Calculated properties

| crystal | system | theory | remark | result |
|---|---|---|---|---|
| organosilicate glass (SiCOH) with two methyl groups to three Si (modelled as Si27C18O45H54) | reaction Si-CH3 + H2 → Si-H + CH4 of one molecule with one Si-CH3 bond, at one 1.83 Å bond picked for a low transition state, with the attacked Si bonded to 3 O and 1 C, and the leaving C to 3 H and 1 Si at angles of 110°, 111° and 113° to the bond | rev-vdW-DF2 on r²SCAN+rVV10 geometries | barely checked against measurements; the glass is a bond-switching model; other bonds change too; probably about 0.2 eV too low, to judge by coupled cluster on molecules | transition-state energy relative to the gas-phase molecule and pristine glass 2.80 eV; activation energy relative to the molecule's lowest-energy state next to the bond 2.81 eV |
| bare RuAl(110) | surface Al atom (bonded to 6 Ru and 4 Al, and to Al of the adsorbate; 0.1 Å below the adsorbate-free surface's top heavy atom) beside intact adsorbed AlMe2Cl, coverage 1.00 per nm² | r²SCAN ΔSCF on r²SCAN+rVV10 geometries | its lab check passed, but had no case like this; its calibration, in a metal, may not carry over; at best metastable, as a reacted form is lower | Al 2p3/2 core-level binding energy relative to EF (calibrated against one experimental peak) 71.73 eV |